Simulation summary

HfZrTiTe3S3 [P1]
functional: HSE06+D3(BJ)
mixing energy relative to HfZrTiS6 and HfZrTiTe6 in the P312 structure: 25.98 meV per atom